compound	symmetry	system	functional	isomer shift against CaSnO3 or SnO2 (Sn) [mm/s]	quadrupole splitting (Sn) [mm/s]	field gradient Vzz (Sn) [×10²¹ V/m²]	field gradient's asymmetry (Sn)
LiHfSnS4	Imma	119Sn Mössbauer spectrum	DFT (r2SCAN)	2.46	-0.19	2.14	0.73
Tl2HgSn3Cl8	R3m, #160	tin-119 Mössbauer spectra	r2SCAN+rVV10	4.24	0.50	-5.68	0.62
Sc2SnS	R3m	119Sn Mössbauer spectrum	DFT (r2SCAN)	2.15	2.49	-30.0	0.00
ordered Mg2Sn0.5Si0.5	R-3m, #166	tin-119 Mössbauer spectra	DFT (r2SCAN)	1.70	-0.34	4.05	0.00